Simulation summary

With DFT-HSE06, we obtain for Y2Co5Ni5 (space group Pmmm) (remark: doubtful: the cells may be in different spin or electronic states, so their differences needn't come from the stated change) a density of states within about 0.4 eV of the Fermi energy of 0.330 states/eV per atom, a spin polarization near the Fermi level of -28.72 % and a largest on-site spin moment of 2.069 Bohr magnetons.
Calculations on Au$_3$Sc$_3$Sn$_2$Zn (space group Amm2, No. 38) with DFT-HSE06 yield a density of states within about 0.4 eV of the Fermi energy of 0.287 states/eV per atom.
With DFT-HSE06, we obtain for LaPt$_4$ (space group I4/mmm, No. 139) a density of states within about 0.4 eV of the Fermi energy of 0.788 states/eV per atom, a stiffness matrix element C11 of 217.6 GPa, a stiffness matrix element C12 of 154.6 GPa, a stiffness matrix element C13 of 122.4 GPa, a stiffness matrix element C33 of 198.3 GPa and a stiffness matrix element C44 of 23.83 GPa.
With DFT-r2SCAN, we obtain for a substitutional Pd impurity at the Si site (PdSi) in ditantalum silicide (Ta$_2$Si) (space group I4/mcm, No. 140) (1 in 8) a density of states within about 0.4 eV of the Fermi energy of 0.556 states/eV per atom.
Calculations on a substitutional Te impurity at the Se site (TeSe) in SeTi$_3$ (space group P1, No. 1) (1 in 8) with DFT-HSE06 yield a density of states within about 0.4 eV of the Fermi energy of 0.516 states/eV per atom.
Calculations on a substitutional Ag impurity at the Rh site (AgRh) in PtRh$_2$Sc (space group P4/mmm, No. 123) (12.5% Ag) with DFT-PBEsol yield a density of states within about 0.4 eV of the Fermi energy of 0.889 states/eV per atom.
Calculations on a substitutional In impurity at the Si site (InSi) in Rh$_3$SiZr$_2$ (space group R$\bar{3}$m, No. 166) (1 in 4) with HSE12s yield a density of states within about 0.4 eV of the Fermi energy of 0.446 states/eV per atom.
With r2SCAN+rVV10, we obtain for a substitutional Ag impurity at the Mn site (AgMn) in MnNi$_3$S$_4$ (space group P$\bar{4}$3m, No. 215) (1 in 4) (remark: doubtful) a density of states within about 0.4 eV of the Fermi energy of 0.728 states/eV per atom, a spin polarization near the Fermi level of 21.74 %, a cell spin magnetic moment of 1.035 Bohr magnetons and a largest on-site spin moment of 1.776 Bohr magnetons.